When LiAg2SbS4 (I-4) (+1% uniaxial strain along [110], other dimensions held) is calculated with SOGGA11, the strain energy is 0.122 meV atom⁻¹ and the axial stress under uniaxial loading (tensile positive) is 0.463 GPa.
We ran DFT (PBEsol) on monoclinic Cu₂S₃Si (Cc) (+3.6% uniaxial strain along [001], other dimensions held) and found that its strain energy is 9.923 meV atom⁻¹ and its axial stress under uniaxial loading (tensile positive) is 5.040 GPa.
When Hg₃MgSeTe₃ (R3m) (-0.8% biaxial strain in the (0001) plane) is calculated with PET-OMat-S (machine-learned potential), the strain energy is 0.997 meV atom⁻¹ and the average in-plane stress (tensile positive) is -0.566 GPa.
When S₂Se₃TeZn₆ (P1) (+0.75% uniaxial strain along [001]) is calculated with DFT (r2SCAN), the strain energy is 0.329 meV atom⁻¹ and the axial stress under uniaxial loading (tensile positive) is 0.628 GPa.
We ran PET-OMat-S (machine-learned potential) on CGaMo₂ MAX phase (+1% uniaxial strain along [1-100]) and found that its strain energy is 0.761 meV atom⁻¹ and its axial stress under uniaxial loading (tensile positive) is 1.876 GPa.
We ran DFT (PBEsol) on FrNa2AsS4 (I-42m) (+1.5% biaxial strain in the (100) plane) and found that its strain energy is 1.408 meV atom⁻¹ and its average in-plane stress (tensile positive) is 0.511 GPa.
We ran WC on hexagonal lithium peroxide (P6₃/mmc) (-1.5% uniaxial strain along [11-20], other dimensions held) and found that its strain energy is 0.964 meV atom⁻¹ and its axial stress under uniaxial loading (tensile positive) is -2.592 GPa.
When ZrMo2O8 (C2/c) (-2.25% uniaxial strain along [001], other dimensions held) is calculated with DFT (PBEsol), the strain energy is 4.060 meV atom⁻¹ and the axial stress under uniaxial loading (tensile positive) is -4.566 GPa.
When AgAlO2 (Pna21) (+2.4% shear strain between [001] and [010]) is calculated with DFT (r2SCAN), the strain energy is 0.858 meV atom⁻¹ and the shear stress σs is 0.904 GPa.
We ran DFT (PBEsol) on Mg₃Nb₂O₈ (magnesium niobium oxide) (C2/m) (-4.5% uniaxial strain along [001], other dimensions held) and found that its strain energy is 13.90 meV atom⁻¹ and its axial stress under uniaxial loading (tensile positive) is -8.597 GPa.
We ran DFT (r2SCAN) on AlBN2 (P3m1) (+4.5% shear strain between [11-20] and [1-100]) and found that its strain energy is 6.723 meV atom⁻¹ and its shear stress σs is 5.550 GPa.
We ran PET-OMAD-S (machine-learned potential) on 4H-ZnS (P63mc) (-0.8% uniaxial strain along [0001]) and found that its strain energy is 0.484 meV atom⁻¹ and its axial stress under uniaxial loading (tensile positive) is -0.995 GPa.
We ran MACE-MPA-0 (machine-learned potential) on SrZnOTe (P63mc) (-0.75% biaxial strain in the (10-10) plane) and found that its strain energy is 0.653 meV atom⁻¹ and its average in-plane stress (tensile positive) is -0.591 GPa.
When NaCl-type strontia (+1.5% uniaxial strain along [001]) is calculated with SCAN, the strain energy is 1.765 meV atom⁻¹ and the axial stress under uniaxial loading (tensile positive) is 2.282 GPa.
We ran DFT (PBEsol) on Ac2Lu2Te5S (Cm) (-2.4% biaxial strain in the (010) plane) and found that its strain energy is 11.57 meV atom⁻¹ and its average in-plane stress (tensile positive) is -2.514 GPa.
We ran DFT (PBEsol) on YAlF₆ (yttrium aluminum fluoride) (Fm-3m) (-1.5% biaxial strain in the (001) plane) and found that its strain energy is 6.251 meV atom⁻¹ and its average in-plane stress (tensile positive) is -4.387 GPa.
We ran PET-OMat-S (machine-learned potential) on AgLi₂PS₄ (I-42m) (+6.75% shear strain between [100] and [001]) and found that its strain energy is 5.073 meV atom⁻¹ and its shear stress σs is 1.181 GPa.
We ran PET-OMat-S (machine-learned potential) on gamma-tungstic oxide (-1% uniaxial strain along [100]) (remark: doubtful) and found that its strain energy is 0.820 meV atom⁻¹ and its axial stress under uniaxial loading (tensile positive) is -1.560 GPa.
When Sr2ZrTiO6 (C2/m) (+1.6% biaxial strain in the (001) plane) is calculated with rMS-RPBEl, the strain energy is 5.640 meV atom⁻¹ and the average in-plane stress (tensile positive) is 4.487 GPa.
When GaAl₂P₃ (gallium aluminum phosphide) (P3m1) (+3% uniaxial strain along [0001]) is calculated with rSCAN, the strain energy is 9.128 meV atom⁻¹ and the axial stress under uniaxial loading (tensile positive) is 4.816 GPa.
When vanadium disilicide (Fddd) (-1.5% biaxial strain in the (100) plane) is calculated with SevenNet-l3i5 (machine-learned potential), the strain energy is 5.401 meV atom⁻¹ and the average in-plane stress (tensile positive) is -4.564 GPa.
We ran DFT (PBEsol) on Ag₂Br₂HgI₂ (P1) (-0.75% biaxial strain in the (010) plane) and found that its strain energy is 0.209 meV atom⁻¹ and its average in-plane stress (tensile positive) is -0.133 GPa.
We ran OFR2 on Sr2CdO3 (Imm2) (+2.4% biaxial strain in the (001) plane) and found that its strain energy is 10.02 meV atom⁻¹ and its average in-plane stress (tensile positive) is 4.282 GPa.
When intermetallic Be₅Pt (F-43m) (-2.4% biaxial strain in the (001) plane) is calculated with PET-OMat-S (machine-learned potential), the strain energy is 14.64 meV atom⁻¹ and the average in-plane stress (tensile positive) is -11.51 GPa.
When Sn₃Ge₅ (tin germanide) (P-4m2) (+0.75% biaxial strain in the (110) plane) is calculated with HISS, the strain energy is 1.113 meV atom⁻¹ and the average in-plane stress (tensile positive) is 0.872 GPa.
We ran PET-OMAD-S+D3(BJ) (machine-learned potential) on chalcopyrite silver gallium telluride (+1.2% shear strain between [100] and [001]) and found that its strain energy is 0.331 meV atom⁻¹ and its shear stress σs is 0.296 GPa.
We ran rev-vdW-DF2 on trigonal selenium (-2% biaxial strain in the (0001) plane) and found that its strain energy is 3.048 meV atom⁻¹ and its average in-plane stress (tensile positive) is -0.627 GPa.
When AsGa₄PSb₂ (Pmm2) (+1.5% uniaxial strain along [010]) is calculated with DFT (PBEsol), the strain energy is 1.597 meV atom⁻¹ and the axial stress under uniaxial loading (tensile positive) is 1.397 GPa.
When tungstenite (tungsten disulphide) (P6₃/mmc) (+1% biaxial strain in the (0001) plane) is calculated with vdW-DF3-opt1, the strain energy is 2.966 meV atom⁻¹ and the average in-plane stress (tensile positive) is 2.861 GPa.
When manganese aluminum (Pm-3m) (+2% biaxial strain in the (111) plane, other dimensions held) is calculated with SevenNet-l3i5 (machine-learned potential), the strain energy is 7.954 meV atom⁻¹ and the average in-plane stress (tensile positive) is 4.639 GPa.
When Ca3PbF8 (Pm-3m) (-0.8% biaxial strain in the (001) plane) is calculated with DFT (PBEsol), the strain energy is 0.937 meV atom⁻¹ and the average in-plane stress (tensile positive) is -1.329 GPa.
When lanthanum tantalate (Cmc2₁) (+2% uniaxial strain along [010], other dimensions held) is calculated with DFT (r2SCAN), the strain energy is 2.497 meV atom⁻¹ and the axial stress under uniaxial loading (tensile positive) is 2.830 GPa.